crystal & symmetry & method & remark & ΔE_mix vs. R3 KLiTa₂O₆ and R3 KLiNb₂O₆ [meV/atom] \\
\hline
KLiTaNbO6 & R3 & DFT-PBE & doubtful: it includes the strain energy of another functional's geometry & -0.386 \\